Task: estimate the r2SCAN+U result for Ca3CoIrO6 (C2/c).
Answer: Bader volume averaged over Ca sites 11.4 Å³, Bader volume averaged over Co sites 10.5 Å³, Bader volume averaged over Ir sites 11.4 Å³ and Bader volume averaged over O sites 12.7 Å³

Q: What does DFT (r2SCAN) give for Fe5GeB2 (I4/mcm)?
A: The Bader volume averaged over Fe sites is 10.2 Å³, the Bader volume averaged over Ge sites is 14.4 Å³ and the Bader volume averaged over B sites is 8.3 Å³.

Q: What does DFT (r2SCAN) give for Ca2AlVO6 (C2/m)?
A: The Bader volume averaged over Ca sites is 11.0 Å³, the Bader volume averaged over Al sites is 3.1 Å³, the Bader volume averaged over V sites is 6.0 Å³ and the Bader volume averaged over O sites is 11.9 Å³.

Q: What does DFT (r2SCAN) give for Sc6AsSe3 (P21/m)?
A: The Bader volume averaged over Sc sites is 15.6 Å³, the Bader volume averaged over As sites is 31.1 Å³ and the Bader volume averaged over Se sites is 30.2 Å³.

Q: What does r2SCAN+rVV10 give for Ba6SbPo2I3 (C2/m)?
A: The Bader volume averaged over Ba sites is 31.4 Å³, the Bader volume averaged over Sb sites is 58.7 Å³, the Bader volume averaged over Po sites is 58.5 Å³ and the Bader volume averaged over I sites is 54.3 Å³.

Task: estimate the DFT (r2SCAN) result for Ca8Au2In (C2/m).
Answer: Bader volume averaged over Ca sites 19.6 Å³, Bader volume averaged over Au sites 63.0 Å³ and Bader volume averaged over In sites 73.7 Å³

Task: estimate the DFT (r2SCAN) result for ScCu2Si3 (C2/m).
Answer: Bader volume averaged over Sc sites 11.4 Å³, Bader volume averaged over Cu sites 14.5 Å³ and Bader volume averaged over Si sites 16.3 Å³

Q: What does r2SCAN+rVV10 give for C10H20I2N2O2Si2 (P21/c)?
A: The Bader volume averaged over N sites is 11.0 Å³, the Bader volume averaged over H sites is 6.7 Å³, the Bader volume averaged over Si sites is 4.8 Å³, the Bader volume averaged over C sites is 10.5 Å³, the Bader volume averaged over O sites is 16.2 Å³ and the Bader volume averaged over I sites is 51.1 Å³.

Task: estimate the r2SCAN+rVV10 result for Rb2Au2P2S6 (C2/m).
Answer: Bader volume averaged over Rb sites 26.4 Å³, Bader volume averaged over Au sites 27.6 Å³, Bader volume averaged over P sites 11.0 Å³ and Bader volume averaged over S sites 28.2 Å³

Q: What does DFT (r2SCAN) give for Ni2PtCu3 (R-3m)?
A: The Bader volume averaged over Ni sites is 11.1 Å³, the Bader volume averaged over Pt sites is 17.1 Å³ and the Bader volume averaged over Cu sites is 10.7 Å³.

Q: What does DFT (r2SCAN) give for Ti2FeIn (P4/mmm)?
A: The Bader volume averaged over Ti sites is 11.8 Å³, the Bader volume averaged over Fe sites is 18.0 Å³ and the Bader volume averaged over In sites is 24.3 Å³.

Task: estimate the r2SCAN+U result for MgMo2O2(PO4)2 (P1).
Answer: Bader volume averaged over Mg sites 5.0 Å³, Bader volume averaged over Mo sites 11.3 Å³, Bader volume averaged over P sites 2.8 Å³ and Bader volume averaged over O sites 15.2 Å³

Q: What does DFT (r2SCAN) give for In5Sb (P-62m)?
A: The Bader volume averaged over In sites is 26.0 Å³ and the Bader volume averaged over Sb sites is 31.4 Å³.

Task: estimate the r2SCAN+rVV10 result for Rb3YU2Te6 (C2/m).
Answer: Bader volume averaged over Rb sites 29.9 Å³, Bader volume averaged over Y sites 16.9 Å³, Bader volume averaged over U sites 24.8 Å³ and Bader volume averaged over Te sites 50.7 Å³

Task: estimate the DFT (r2SCAN) result for Ag2SO3 (P21/c).
Answer: Bader volume averaged over Ag sites 19.3 Å³, Bader volume averaged over S sites 8.9 Å³ and Bader volume averaged over O sites 13.5 Å³

Task: estimate the DFT (r2SCAN) result for CaY2Ga2 (P4/mbm).
Answer: Bader volume averaged over Ca sites 16.4 Å³, Bader volume averaged over Y sites 20.4 Å³ and Bader volume averaged over Ga sites 35.5 Å³

Task: estimate the DFT (r2SCAN) result for BaMgGe (P213).
Answer: Bader volume averaged over Ba sites 32.3 Å³, Bader volume averaged over Mg sites 10.9 Å³ and Bader volume averaged over Ge sites 52.7 Å³

Q: What does DFT (r2SCAN) give for Ho5Ir3 (P63/mcm)?
A: The Bader volume averaged over Ho sites is 17.4 Å³ and the Bader volume averaged over Ir sites is 31.2 Å³.

Q: What does DFT (r2SCAN) give for LaRh3Sb (Imma)?
A: The Bader volume averaged over La sites is 20.1 Å³, the Bader volume averaged over Rh sites is 18.7 Å³ and the Bader volume averaged over Sb sites is 21.0 Å³.

Q: What does DFT (r2SCAN) give for La2AuGa3 (Fmmm)?
A: The Bader volume averaged over La sites is 23.4 Å³, the Bader volume averaged over Au sites is 28.5 Å³ and the Bader volume averaged over Ga sites is 23.0 Å³.

Task: estimate the DFT (r2SCAN) result for gamma-Ag9In4.
Answer: Bader volume averaged over Ag sites 18.6 Å³ and Bader volume averaged over In sites 19.3 Å³

Task: estimate the r2SCAN+rVV10 result for Ga4Sb3As (P-43m).
Answer: Bader volume averaged over Ga sites 19.6 Å³, Bader volume averaged over Sb sites 35.5 Å³ and Bader volume averaged over As sites 30.3 Å³

Q: What does DFT (r2SCAN) give for CaPbCr2O8 (P-3m1)?
A: The Bader volume averaged over Ca sites is 12.5 Å³, the Bader volume averaged over Pb sites is 20.7 Å³, the Bader volume averaged over Cr sites is 7.1 Å³ and the Bader volume averaged over O sites is 17.2 Å³.

Q: What does DFT (r2SCAN) give for Y2CoIrAl4 (Amm2)?
A: The Bader volume averaged over Y sites is 15.9 Å³, the Bader volume averaged over Co sites is 28.1 Å³, the Bader volume averaged over Ir sites is 36.6 Å³ and the Bader volume averaged over Al sites is 12.6 Å³.